Computed values

| Formula | Symmetry | Theory | Remark | Heat of formation [eV/atom] |
|---|---|---|---|---|
| InO3Sc | R3c | r2SCAN | - | -2.81 |
| Hf2S2SeTe | Pm | r²SCAN+D3(BJ) | - | -1.57 |
| CdH8Mg3 | Cmmm | PBE+D3(BJ) | doubtful: it includes the strain energy of another functional's geometry | 0.03 |
| Ru2TaTi | P4/mmm | PBEsol | - | -0.52 |